Simulation summary

a-In–Ga–Zn–O with cation ratio In:Ga:Zn = 3:2:1, Ga atom (bonded to 5 O; 3.81 Å from the defect) at interstitial H (charge -1; as H on metal; nearest metals Zn at 1.7 Å, In at 1.8 Å, In at 2.6 Å, In at 3.3 Å and Ga at 3.7 Å) / r²SCAN (remark: such values missed their lab check; a learned potential made the glass; usually not the lowest form at this charge; the sign means little, as η is near 1) / quadrupole coupling C_Q of ⁷¹Ga: -12.4 MHz / field-gradient asymmetry η: 0.94
amorphous Ga-Zn-O with Ga:Zn = 5:1, Ga atom (bonded to 5 O; 3.49 Å from the defect) at an O vacancy holding two H (charge 0; as two H on metals; the missing O was bonded to 3 Ga; nearest metals Ga at 1.7 Å, Ga at 1.9 Å, Ga at 2.3 Å, Ga at 3.3 Å and Ga at 3.4 Å) / LAK on r2SCAN geometries (remark: such values missed their lab check; a learned potential made the glass) / quadrupole coupling C_Q of ⁷¹Ga: 9.9 MHz
non-crystalline Ga2O3, Ga atom (bonded to 5 O; 3.53 Å from the defect) at an O vacancy with one H 3.0 Å away (charge -1; as H on metal; the missing O was bonded to 3 Ga; the metals nearest to the vacant site are Ga at 1.0 Å, Ga at 1.8 Å, Ga at 2.5 Å, Ga at 3.0 Å and Ga at 3.2 Å) / LAK on r2SCAN geometries (remark: such values missed their lab check; a learned potential made the glass; metals trap two of the electrons; includes a lasting rearrangement of the glass) / quadrupole coupling C_Q of ⁷¹Ga: 20.1 MHz
amorphous Ga-Zn-O with Ga:Zn = 1:1, Ga atom (with a share of the trapped electrons; neighbours O at 1.87, 1.92 and 1.94 Å; nearest metal Ga at 2.46 Å; 4.96 Å from the defect) at interstitial H (charge -1; as a hydroxyl; nearest metals Zn at 2.4 Å, Zn at 2.5 Å, Ga at 2.6 Å, Ga at 2.8 Å and Zn at 3.0 Å) / HSE06 on r2SCAN geometries (remark: such values missed their lab check; a learned potential made the glass; metals trap two of the electrons; includes a lasting rearrangement of the glass; the sign means little, as η is near 1) / quadrupole coupling C_Q of ⁷¹Ga: 28.1 MHz / field-gradient asymmetry η: 0.91
amorphous In-Ga-O with In:Ga = 2:1, Ga atom (bonded to 5 O; 3.46 Å from the defect) at an O vacancy holding one H (charge +1; as H on metal; the missing O was bonded to 2 In and 2 Ga; nearest metals Ga at 1.8 Å, In at 2.2 Å, Ga at 2.3 Å, In at 2.4 Å and Ga at 3.4 Å) / LAK on r2SCAN geometries (remark: such values missed their lab check; a learned potential made the glass; the structure isn't a minimum in HSE06) / quadrupole coupling C_Q of ⁷¹Ga: -15.7 MHz
amorphous In-Ga oxide (In:Ga = 1:1), Ga atom (bonded to 4 O; 3.51 Å from the defect) at an O vacancy holding two H (charge +2; as one H on metal and a hydroxyl; the missing O was bonded to 3 Ga; nearest metals Ga at 1.9 Å, Ga at 2.0 Å, Ga at 2.4 Å, In at 3.3 Å and Ga at 3.3 Å) / r²SCAN (remark: such values missed their lab check; a learned potential made the glass) / quadrupole coupling C_Q of ⁷¹Ga: 13.2 MHz / field-gradient asymmetry η: 0.54
amorphous Ga-Zn-O with Ga:Zn = 2:1, Ga atom (bonded to 4 O; 3.76 Å from the defect) at an O vacancy holding one H (charge -1; as H on metal; the missing O was bonded to 2 Ga and 1 Zn; nearest metals Ga at 1.6 Å, Zn at 1.8 Å, Ga at 3.1 Å, Zn at 3.4 Å and Ga at 3.5 Å) / LAK on r2SCAN geometries (remark: such values missed their lab check; a learned potential made the glass; metals trap two of the electrons) / quadrupole coupling C_Q of ⁷¹Ga: -7.6 MHz
a-In–Ga–Zn–O with cation ratio In:Ga:Zn = 2:3:1, Ga atom (with a share of the trapped electrons; neighbours O at 1.87, 1.87 and 1.88 Å; nearest metal Ga at 2.44 Å; 1.56 Å from the defect) at an O vacancy (charge 0; the missing O was bonded to 2 Ga and 1 Zn; nearest metals Ga at 1.6 Å, Ga at 1.7 Å, Zn at 2.7 Å, Ga at 3.4 Å and Zn at 3.5 Å) / LAK on r2SCAN geometries (remark: such values missed their lab check; a learned potential made the glass) / quadrupole coupling C_Q of ⁷¹Ga: -19.8 MHz / field-gradient asymmetry η: 0.55